We ran ωB97X-D3(BJ) on gaseous Co(CO)2(NO)(NMe3) (name: dicarbonyl(nitrosyl)(trimethylamine)cobalt) and found that its angle N-Co-N is 110 degrees.